Calculated properties

With HSE06, we obtain for RhBO3 (R-3c) an electronic dielectric constant of 5.30, a RI of 2.30, a refractive index anisotropy (Δn) of 0.100, a below-bandgap Fresnel reflectance of 0.156 and an α_el of 6.34 Å³ per formula unit.

Calculations on Ca5Ga2Sb6 (Pbam) with r2SCAN+SOC (remark: The undoped crystal's own electrons and holes change the coefficient by 10 μV/K or more up to 10¹⁹ per cm³ at 300 K, up to 10²⁰ at 600 K and up to 10²⁰ at 900 K, and the second set's often at heavier doping and lower temperature too. Those values, of which some even have their sign reversed, hang on the gap, and on giving electrons and holes the same relaxation time. r2SCAN usually makes a gap too narrow. HSE06 gives these bands a gap of 0.30 eV) yield an electrical conductivity per relaxation time σ/τ of the undoped material at 300 K of 0.52 ×10¹⁸ per Ω m s, an electrical conductivity per relaxation time σ/τ of the undoped material at 600 K of 3.2 ×10¹⁸ per Ω m s and an electrical conductivity per relaxation time σ/τ of the undoped material at 900 K of 6.7 ×10¹⁸ per Ω m s.

Calculations on YPtSn (P-62m) with r2SCAN yield a vibrational free energy at 50 K of 22 meV/atom, a vibrational free energy at 100 K of 16 meV/atom, a vibrational free energy at 200 K of -9 meV/atom, a vibrational free energy at 298 K of -45 meV/atom, a vibrational free energy at 600 K of -201 meV/atom and a vibrational free energy at 1000 K of -468 meV/atom.

With r2SCAN+U+rVV10, we obtain for Al2TiBr8 (Pnnm) (T/K = 300) a median group velocity of heat-carrying phonons along the direction of highest thermal conductivity of 1.2 km s⁻¹ and a median τ of heat-carrying phonons along the κ_max direction of 5.0 ps.

Calculations on Ba2ScTaS6 (P21/c) with r2SCAN+SOC (remark: The undoped crystal's own electrons and holes change the coefficient by 10 μV/K or more up to 10¹⁹ per cm³ at 900 K, and the second set's often at heavier doping and lower temperature too. Those values, of which some even have their sign reversed, hang on the gap, and on giving electrons and holes the same relaxation time. r2SCAN usually makes a gap too narrow. HSE06 gives these bands a gap of 1.47 eV) yield an intrinsic thermopower at 600 K with a scattering rate proportional to the density of states of -820 μV/K and an intrinsic thermopower at 900 K with a scattering rate proportional to the density of states of -592 μV/K.

With HSE06+SOC, we obtain for conduction electrons in CaGa2P2 (P63/mmc) a thermopower at 600 K for a doping level of 1e+18 cm⁻³ of -635 μV/K, a thermopower at 600 K for a doping level of 1e+19 cm⁻³ of -439 μV/K, a thermopower at 600 K for a doping level of 1e+20 cm⁻³ of -245 μV/K and a thermopower at 600 K for a doping level of 1e+21 cm⁻³ of -84 μV/K.

Calculations on conduction electrons in Ba2GeAs2 (P21/c) with r2SCAN+SOC (remark: The undoped crystal's own electrons and holes change the coefficient by 10 μV/K or more up to 10¹⁸ per cm³ at 600 K and up to 10¹⁹ at 900 K, and the second set's often at heavier doping and lower temperature too. Those values hang on the gap, and on giving electrons and holes the same relaxation time. r2SCAN usually makes a gap too narrow. HSE06 gives these bands a gap of 0.91 eV) yield a thermopower at 900 K for a doping level of 1e+18 cm⁻³ of -257 μV/K, a thermopower at 900 K for a doping level of 1e+19 cm⁻³ of -415 μV/K, a thermopower at 900 K for a doping level of 1e+20 cm⁻³ of -266 μV/K and a thermopower at 900 K for a doping level of 1e+21 cm⁻³ of -78 μV/K.

With HSE06+SOC, we obtain for hole transport in Ba7Bi4O (C2/m) a thermopower at 300 K for a doping level of 1e+18 cm⁻³ of 620 μV/K, a thermopower at 300 K for a doping level of 1e+19 cm⁻³ of 422 μV/K, a thermopower at 300 K for a doping level of 1e+20 cm⁻³ of 229 μV/K and a thermopower at 300 K for a doping level of 1e+21 cm⁻³ of 58 μV/K.